Simulation summary

P diffusion along the coincidence interface of Ir(111) with O-terminated α-quartz SiO<sub>2</sub>(0001) (near-coincidence 13:4 cell, rotated through 13.9°, SiO<sub>2</sub> layer under -0.4% and -0.4% in-plane strain) was studied in RPBE (remark: the same calculation in r2SCAN missed its lab check; an idealized interface), where its relative energy of substitutional P, referenced to the most stable P state there equals 1.07 eV. Within r2SCAN meta-GGA, P interface diffusion at the Mo(110) ∥ TiN(111) CSL interface (Ti termination) (near-coincidence 14:13 cell, rotated through 0.8°, TiN layer under 0.2% and -2.7% in-plane strain) (remark: this method missed its lab check; an idealized interface) is found to have a relative energy of substitutional P, referenced to the most stable P state there of 0.00 eV, a ΔE(P_Mo–V_Mo) vs. the lowest-energy P configuration there of 2.34 eV and a ΔE of the P interstitial or interstitialcy vs. the most stable P configuration there of 0.85 eV. interfacial diffusion of P at the Rh(111)/β-Si<sub>3</sub>N<sub>4</sub>(0001) coincidence interface (near-coincidence 25:3 cell, rotated through 30°, Si<sub>3</sub>N<sub>4</sub> layer under 2% and 2% in-plane strain) was studied in r2SCAN meta-GGA (remark: this method missed its lab check; an idealized interface), where its relative energy of substitutional P, referenced to the most stable P state there equals 0.00 eV, its ΔE(P_Rh–V_Rh) vs. the lowest-energy P configuration there equals 0.84 eV and its ΔE of the P interstitial or interstitialcy vs. the most stable P configuration there equals 1.03 eV. Within RPBE, phosphorus diffusing along a symmetric Σ3 (112)[1-10] tilt boundary in FCC iridium (remark: the same calculation in r2SCAN missed its lab check) is found to have a relative energy of substitutional P, referenced to the most stable P state there of 0.24 eV, a ΔE(P_Ir–V_Ir) vs. the lowest-energy P configuration there of 0.98 eV and a ΔE of the P interstitial or interstitialcy vs. the most stable P configuration there of 0.00 eV.